clean AlN(101̄0) surface, reaction SiH4(g) → SiH3* + H* (dissociative adsorption; SiH3 goes to the Al atom and H to the N atom) at two top atoms that face each other across a trough (bare Al and bare N), 1.23 nm² surface cell
functional: transition-state theory on ωB97M-V//r²SCAN+rVV10
remark: r2SCAN+rVV10 missed its lab check on barriers
log10 of the rate of crossing the barrier in s⁻¹ (from the gas at 1 Torr, per free site, 1100 °C): 2.4
log10 of the rate of crossing the barrier in s⁻¹ (from the gas at 1 Torr, per free site, 1350 °C): 2.7
log10 of the rate of crossing the barrier in s⁻¹ (from the gas at 1 Torr, per free site, 1600 °C): 2.9
log10 of the rate constant of crossing the barrier in s⁻¹ (from the adsorbed state, 1100 °C): 9.6
log10 of the rate constant of crossing the barrier in s⁻¹ (from the adsorbed state, 1350 °C): 10.1
log10 of the rate constant of crossing the barrier in s⁻¹ (from the adsorbed state, 1600 °C): 10.4

H-covered Ge(111), reaction GaCl3(g) + H* → GaCl2* + HCl(g) (exchange with a surface group; the two bonds swap partners) at a surface Ge atom, 1.25 nm² cell
functional: transition-state theory on ωB97M-V//r²SCAN+rVV10
remark: not checked against measurements
log10 of the rate of crossing the barrier in s⁻¹ (from the gas at 1 Torr, per free site, 300 °C): -5.0
log10 of the rate of crossing the barrier in s⁻¹ (from the gas at 1 Torr, per free site, 400 °C): -3.9
log10 of the rate of crossing the barrier in s⁻¹ (from the gas at 1 Torr, per free site, 500 °C): -3.1
log10 of the rate constant of crossing the barrier in s⁻¹ (from the adsorbed state, 300 °C): 0.9
log10 of the rate constant of crossing the barrier in s⁻¹ (from the adsorbed state, 400 °C): 2.7
log10 of the rate constant of crossing the barrier in s⁻¹ (from the adsorbed state, 500 °C): 4.0

a-SiO₂ (1.4 free OH nm⁻²), etch step (*O)2Si(OH)2 + H2O(g) → (*O)Si(OH)3 + *OH (H2O breaking the Si-O back bond; once the site has reacted with 1 H2O), four-coordinate Si site, Si-O = 1.61/1.63/1.63/1.64 Å in the initial state, 1.61 Å bond dissociates, 1.45 nm² periodic cell
functional: transition-state theory on rev-vdW-DF2//r²SCAN+rVV10
remark: r2SCAN+rVV10 missed its lab check on barriers; one patch of a glass that a learned potential made; one site of one small amorphous model; the surface is metastable, as it has a lower form
log10 of the rate of crossing the barrier in s⁻¹ (from the gas at 1 Torr, per free site, 25 °C): -12.7
log10 of the rate of crossing the barrier in s⁻¹ (from the gas at 1 Torr, per free site, 250 °C): -6.7
log10 of the rate of crossing the barrier in s⁻¹ (from the gas at 1 Torr, per free site, 600 °C): -3.3
log10 of the rate constant of crossing the barrier in s⁻¹ (from the adsorbed state, 25 °C): -12.7
log10 of the rate constant of crossing the barrier in s⁻¹ (from the adsorbed state, 250 °C): -2.2
log10 of the rate constant of crossing the barrier in s⁻¹ (from the adsorbed state, 600 °C): 3.3

pristine anatase TiO₂(101), ligand transfer O* + CF4 → O-CF3* + F*, which hands F to a top Ti atom (originally bonded to 5 O), 1.55 nm² surface cell
functional: transition-state theory on r²SCAN+rVV10
remark: not checked against measurements
log10 of the rate of crossing the barrier in s⁻¹ (from the gas at 1 Torr, per free site, 150 °C): -22.6
log10 of the rate of crossing the barrier in s⁻¹ (from the gas at 1 Torr, per free site, 250 °C): -17.8
log10 of the rate of crossing the barrier in s⁻¹ (from the gas at 1 Torr, per free site, 350 °C): -14.5
log10 of the rate constant of crossing the barrier in s⁻¹ (from the adsorbed state, 150 °C): -15.7
log10 of the rate constant of crossing the barrier in s⁻¹ (from the adsorbed state, 250 °C): -10.4
log10 of the rate constant of crossing the barrier in s⁻¹ (from the adsorbed state, 350 °C): -6.7

pristine β-Ga₂O₃(010), etch step *Ga + *OH + HBr(g) → *Ga-Br + H2O(g) (HBr turning OH into H2O; once the site has reacted with 1 HBr), 1.37 nm² surface cell
functional: transition-state theory on rev-vdW-DF2//r²SCAN+rVV10
remark: not checked against measurements; a barrierless path may exist; the barrier may be largely the molecule's release from another site; the surface is metastable, as it has a lower form
log10 of the rate of crossing the barrier in s⁻¹ (from the gas at 1 Torr, per free site, 25 °C): 4.4
log10 of the rate of crossing the barrier in s⁻¹ (from the gas at 1 Torr, per free site, 250 °C): 3.6
log10 of the rate of crossing the barrier in s⁻¹ (from the gas at 1 Torr, per free site, 600 °C): 3.3
log10 of the rate constant of crossing the barrier in s⁻¹ (from the adsorbed state, 25 °C): 5.3
log10 of the rate constant of crossing the barrier in s⁻¹ (from the adsorbed state, 250 °C): 8.3
log10 of the rate constant of crossing the barrier in s⁻¹ (from the adsorbed state, 600 °C): 9.9

a-Si₃N₄ (4.3 F nm⁻², 4.3 NH nm⁻²), etch step (*N)3SiF + FNO(g) → (*N)2SiF2 + *N(NO) (FNO breaking the Si-N back bond), Si site with initial bond lengths Si-F 1.58 Å and Si-N 1.73, 1.77, 1.80 Å, breaking the 1.77 Å bond, 1.16 nm² cell
functional: transition-state theory on r²SCAN+rVV10
remark: this method missed its lab check on barriers; a lower path may exist; its edge-sharing tetrahedra may be unusually reactive; one patch of a glass that a learned potential made; one site of one small amorphous model; the saddle may be that of another motion; the surface is metastable, as it has a lower form
log10 of the rate of crossing the barrier in s⁻¹ (from the gas at 1 Torr, per free site, 25 °C): -1.1
log10 of the rate of crossing the barrier in s⁻¹ (from the gas at 1 Torr, per free site, 250 °C): -0.3
log10 of the rate of crossing the barrier in s⁻¹ (from the gas at 1 Torr, per free site, 600 °C): 0.3
log10 of the rate constant of crossing the barrier in s⁻¹ (from the adsorbed state, 25 °C): 2.4
log10 of the rate constant of crossing the barrier in s⁻¹ (from the adsorbed state, 250 °C): 6.2
log10 of the rate constant of crossing the barrier in s⁻¹ (from the adsorbed state, 600 °C): 8.2

otherwise clean GaAs(001)-β2(2×4), reaction PH3(g) + Cl* → PH2* + HCl(g) (exchange with a surface group; the molecule's H atom bonds to the surface group's Cl atom, and the rest of the molecule stays on the surface) at a surface Ga atom at the trench's edge, a neighbouring As bears H, 2.55 nm² cell
functional: transition-state theory on ωB97M-V//r²SCAN+rVV10
remark: not checked against measurements; a higher saddle may lie on the way; the barrier may be largely the molecule's release from another site
log10 of the rate of crossing the barrier in s⁻¹ (from the gas at 1 Torr, per free site, 400 °C): -8.3
log10 of the rate of crossing the barrier in s⁻¹ (from the gas at 1 Torr, per free site, 550 °C): -6.3
log10 of the rate of crossing the barrier in s⁻¹ (from the gas at 1 Torr, per free site, 700 °C): -4.9
log10 of the rate constant of crossing the barrier in s⁻¹ (from the adsorbed state, 400 °C): -4.1
log10 of the rate constant of crossing the barrier in s⁻¹ (from the adsorbed state, 550 °C): -1.0
log10 of the rate constant of crossing the barrier in s⁻¹ (from the adsorbed state, 700 °C): 1.1

fluorinated ZnO(101̄0) in the wurtzite structure, 11.9×10¹⁴ F/cm², ligand transfer F* + TiBr4 → Br* + TiFBr3, which hands Br to a top Zn atom (originally bonded to 4 F and 1 O), 1.34 nm² surface cell
functional: transition-state theory on RPBE//r²SCAN+rVV10
remark: r2SCAN+rVV10 missed its lab check on barriers; a higher saddle may lie on the way; a lower path may exist; the barrier may be largely the molecule's release from another site; the surface is metastable, as it has a lower form
log10 of the rate of crossing the barrier in s⁻¹ (from the gas at 1 Torr, per free site, 350 °C): -5.3

2×1-reconstructed silicon (001) surface passivated with hydrogen, reaction CH3(g) + H* → CH4(g) (abstraction by a radical) at a surface Si atom, 2.36 nm² supercell
functional: transition-state theory on HSE06-D3(BJ)//r²SCAN+rVV10 with a ωB97M-V cluster correction
remark: r2SCAN+rVV10 missed its lab check on barriers
log10 of the rate of crossing the barrier in s⁻¹ (from the gas at 1 Torr, per free site, 400 °C): 3.7
log10 of the rate of crossing the barrier in s⁻¹ (from the gas at 1 Torr, per free site, 600 °C): 4.0
log10 of the rate of crossing the barrier in s⁻¹ (from the gas at 1 Torr, per free site, 800 °C): 4.2
log10 of the rate of crossing the barrier in s⁻¹ (from the gas at 1 Torr, per free site, 1000 °C): 4.4

H-terminated diamond(100)-(2×1), one H per dimer atom, etch step (*C)2(*CH)CH + H2O(g) → (*C)2CH(OH) + *CH2 (H2O breaking the C-C dimer bond), 1.01 nm² surface cell
functional: transition-state theory on rev-vdW-DF2//r²SCAN+rVV10
remark: r2SCAN+rVV10 missed its lab check on barriers; the saddle may be that of another motion
log10 of the rate of crossing the barrier in s⁻¹ (from the gas at 1 Torr, per free site, 25 °C): -49.2
log10 of the rate of crossing the barrier in s⁻¹ (from the gas at 1 Torr, per free site, 250 °C): -26.3
log10 of the rate of crossing the barrier in s⁻¹ (from the gas at 1 Torr, per free site, 600 °C): -13.9
log10 of the rate constant of crossing the barrier in s⁻¹ (from the adsorbed state, 25 °C): -42.8

chlorinated α-Al₂O₃(0001) (5.1 nm⁻² terminal Cl, 5.1 nm⁻² bridging OH), reaction O-H* + TiCl4 → O-TiCl3* + HCl (first ligand exchange), 1.37 nm² supercell
functional: transition-state theory on RPBE//r²SCAN+rVV10
remark: r2SCAN+rVV10 missed its lab check on barriers
log10 of the rate of crossing the barrier in s⁻¹ (from the gas at 1 Torr, per free site, 100 °C): -39.8
log10 of the rate of crossing the barrier in s⁻¹ (from the gas at 1 Torr, per free site, 200 °C): -30.9
log10 of the rate of crossing the barrier in s⁻¹ (from the gas at 1 Torr, per free site, 300 °C): -25.0
log10 of the rate of crossing the barrier in s⁻¹ (from the gas at 1 Torr, per free site, 400 °C): -20.8

(2×1) Si₀.₅Ge₀.₅(100) with one hydrogen atom chemisorbed on each atom of the surface dimers, etch step Cl2(g) → Cl (on a further Ge) + Cl (on a further Si), with the surface's Si-Ge parted (the first reaction of Cl2 near the Ge-Si back bond of (*Ge)(*Si)(*SiH)GeH), at a site with one Ge that starts bonded to H at 1.54, Si at 2.40, Si at 2.46 and Ge at 2.44 Å, 1.22 nm² cell
functional: transition-state theory on HSE06-D3(BJ)//r²SCAN+rVV10
remark: r2SCAN+rVV10 missed its lab check on barriers; another bond may react more easily; one random arrangement of the alloy
log10 of the rate of crossing the barrier in s⁻¹ (from the gas at 1 Torr, per free site, 25 °C): -3.1
log10 of the rate of crossing the barrier in s⁻¹ (from the gas at 1 Torr, per free site, 250 °C): -0.7
log10 of the rate of crossing the barrier in s⁻¹ (from the gas at 1 Torr, per free site, 600 °C): 0.7
log10 of the rate constant of crossing the barrier in s⁻¹ (from the adsorbed state, 25 °C): 2.3
log10 of the rate constant of crossing the barrier in s⁻¹ (from the adsorbed state, 250 °C): 6.4
log10 of the rate constant of crossing the barrier in s⁻¹ (from the adsorbed state, 600 °C): 8.6